DFT results

HSE06+D3(BJ) run on Sn2O3 (C2/m), -1% biaxial strain in the (001) plane finished: minimum optical phonon frequency ω_min at the Γ point (imaginary modes negative) = 76.09 1/cm
r²SCAN run on baria (F4̄3m, cubic) finished: mean atomic volume = 26 Å^3/atom
HISS run on ZrNiCuAl (F4̄3m, cubic) finished: minimum optical phonon frequency ω_min at the Γ point (imaginary modes negative) = 120.3 1/cm
MS0 run on zinc blende copper monobromide, at 2 GPa finished: computed electronic band gap = 0.9 eV; vs experimental value: CuBr (cubic (Td), F-43m) at ambient pressure: band gap 3.08 eV (single crystal, direct)
MS-PBEl run on ordered Ta₀.₂₅Nb₀.₇₅ (P2/m, monoclinic), on the lattice of TaMo3 (remark: doubtful) finished: average v_F = 4.658 10⁵ m/s
GGA-PBEsol run on KNa₂Cu₃P₂ (R3̄m, rhombohedral) finished: formation enthalpy = -0.3 eV per atom
SOGGA run on NiZn₈ (I4/mmm, tetragonal) finished: mean atomic volume = 13 Å^3/atom
GGA-PBEsol run on ZnGa2SnN4 (I-4) finished: elastic constant C13 = 135.4 GPa, elastic constant C33 = 228.0 GPa, elastic constant C44 = 122.7 GPa, Poisson's ratio (Hill) = 0.285, polycrystalline longitudinal sound velocity = 6.632 km s⁻¹, polycrystalline shear wave velocity = 3.638 km s⁻¹
PET-MAD-S 1.6 (machine-learned potential) run on Lu₂InSe (R3̄m, rhombohedral) finished: formation enthalpy = -1.1 eV per atom
GGA-PBEsol run on BeCd2Zn5Se8 (R3m) (remark: without LO-TO splitting) finished: ω_max(Γ) = 526 1/cm
GGA-PBEsol run on Mg2CdZnS4 (I-42m) (remark: doubtful) finished: κ_L along the c axis at 300 K = 7.494 W/mK
HSE06 run on ZrSnTe₄ (I4̄, tetragonal) finished: computed E_g^dir = 1.155 eV
PET-OMAD-S (machine-learned potential) run on Ti₅Rh₃ (Im3̄m, cubic) finished: polycrystalline longitudinal sound velocity = 5.459 km s⁻¹, polycrystalline shear wave velocity = 2.503 km s⁻¹, θ_D from the mean sound velocity = 343.2 K
HISS run on Ti₂CoRuPt₂Al₂ (C222, orthorhombic) finished: mean atomic volume = 14 Å^3/atom
r²SCAN run on ordered In₀.₇₅Ga₀.₂₅Sb (R3̄m, rhombohedral) finished: formation enthalpy = 0.0 eV per atom
GGA-PBEsol run on SrAgCuSi₂ (F222, orthorhombic) finished: average DOS within approximately ±0.4 eV of the Fermi level = 0.329 states/eV per atom